{"formula": "MgCoZn11", "sg": "P-1", "xc": "AM05", "D(E) averaged from about 0.4 eV below to about 0.4 eV above EF [states/eV per atom]": 0.352}
{"formula": "ordered Ta0.375Nb0.625P", "sg": "Cm", "case": "neutral phosphorus vacancy (VP) (site 4 of 8), 32-site supercell", "xc": "HSE", "D(E) averaged from about 0.4 eV below to about 0.4 eV above EF [states/eV per atom]": 0.243}
{"formula": "Ni3AgIn2 intermetallic", "sg": "P-6m2", "xc": "BLYP", "D(E) averaged from about 0.4 eV below to about 0.4 eV above EF [states/eV per atom]": 0.720}
{"formula": "europium hafnate pyrochlore", "case": "nitrogen on the oxygen site (NO) (next to 4 Eu), on 1 of 28 sublattice sites", "xc": "GGA-PBEsol", "D(E) averaged from about 0.4 eV below to about 0.4 eV above EF [states/eV per atom]": 0.743, "spin polarization around the Fermi energy [%]": 99.58, "net spin magnetisation per cell [Bohr magnetons]": 47, "maximum spin magnetic moment on a single atom [Bohr magnetons]": 6.077}
{"formula": "La3Ir2 intermetallic", "sg": "R-3", "case": "yttrium on the lanthanum site (YLa) (14-fold site), on 1 of 18 sublattice sites", "xc": "rev-vdW-DF2", "D(E) averaged from about 0.4 eV below to about 0.4 eV above EF [states/eV per atom]": 0.765}
{"formula": "TaNb2VN4", "sg": "P-6m2", "case": "W substituting for V, 1 in 4", "xc": "HISS+SOC", "D(E) averaged from about 0.4 eV below to about 0.4 eV above EF [states/eV per atom]": 0.094}
{"formula": "Pd6AuZn intermetallic", "sg": "P4/mmm", "case": "neutral antisite palladium on the gold sublattice (PdAu), 32-site supercell", "xc": "GGA-PBEsol", "D(E) averaged from about 0.4 eV below to about 0.4 eV above EF [states/eV per atom]": 0.996}
{"formula": "strontium chromium selenide SrCr4Se8", "sg": "R-3m", "case": "tantalum on the chromium site (TaCr) (site 1 of 2), on 1 of 8 sublattice sites", "xc": "GGA-PBEsol", "D(E) averaged from about 0.4 eV below to about 0.4 eV above EF [states/eV per atom]": 0.407, "spin polarization around the Fermi energy [%]": 66.82, "net spin magnetisation per cell [Bohr magnetons]": 19.15, "maximum spin magnetic moment on a single atom [Bohr magnetons]": 2.757}
{"formula": "LaNiO3", "sg": "R-3c", "case": "Hf substituting for La, 1 in 8", "xc": "r²SCAN", "D(E) averaged from about 0.4 eV below to about 0.4 eV above EF [states/eV per atom]": 0.119, "spin polarization around the Fermi energy [%]": 96.04, "net spin magnetisation per cell [Bohr magnetons]": 9, "maximum spin magnetic moment on a single atom [Bohr magnetons]": 1.323}
{"formula": "Sr2Zn3InAl4 intermetallic", "sg": "C222", "xc": "r²SCAN+rVV10", "D(E) averaged from about 0.4 eV below to about 0.4 eV above EF [states/eV per atom]": 0.303}
{"formula": "Sc3Rh2Pt", "sg": "P4/mmm", "case": "Ti substituting for Sc (next to 4 Pt and 4 Rh), 16.7% Ti", "xc": "HSE", "D(E) averaged from about 0.4 eV below to about 0.4 eV above EF [states/eV per atom]": 0.483}
{"formula": "MgAgZn2 intermetallic", "sg": "I4/mmm", "case": "aluminum on the zinc site (AlZn), on 1 of 16 sublattice sites", "xc": "SOGGA", "D(E) averaged from about 0.4 eV below to about 0.4 eV above EF [states/eV per atom]": 0.279}